DFT results

Within HISS, a Nb atom occupying a Si lattice site in beta-silicon nitride (total spin moment of 1 μB in the 0 charge state and 2 μB in the -1 charge state) (remark: such values missed their lab check) is found to have a 0 K emission peak width (FWHM) for capture of a CBM electron by the 0 charge state of 0.54 eV and a 0 K emission peak width (FWHM) for capture of a VBM hole by the -1 charge state of 0.54 eV.

Ta in an interstitial position in monoclinic hafnium oxide (total spin moment of 0 μB in the +3 charge state and 1 μB in the +2 charge state) was studied in r2SCAN (remark: the spin is unsure; a lower electronic state was found; the host also self-traps holes; such values missed their lab check), where its 0 K emission peak width (FWHM) for capture of a VBM hole by the +2 charge state equals 0.46 eV.

Within r2SCAN, a pair made of an Au substitutional and a Sb substitutional in silicon-I (total spin moment of 2 μB in the 0 charge state and 1 μB in the -1 charge state) (remark: the spin is unsure; such values missed their lab check) is found to have a 0 K emission peak width (FWHM) for capture of a VBM hole by the -1 charge state of 0.09 eV.

A pair made of a Li atom occupying a Ga lattice site and a N vacancy in hexagonal gallium nitride (μ_tot(q = 0) = 1 μB, μ_tot(q = -1) = 0 μB, q = -1 in a metastable atomic configuration) was studied in HSE06 (remark: one charge is never the lowest (negative U); such values missed their lab check), where its 0 K emission peak width (FWHM) for capture of a CBM electron by the 0 charge state equals 0.42 eV.

Within DD-r2SCAN, a pair made of a C antisite on the Si site and H in an interstitial position in 4H-silicon carbide (P63mc, hexagonal) (Si(h) site, total magnetization 0 μ_B (q = +1) and 1 μ_B (q = 0), metastable structure at q = +1) (remark: such values missed their lab check) is found to have a 0 K emission peak width (FWHM) for capture of a CBM electron by the +1 charge state of 0.41 eV and a 0 K emission peak width (FWHM) for capture of a VBM hole by the 0 charge state of 0.42 eV.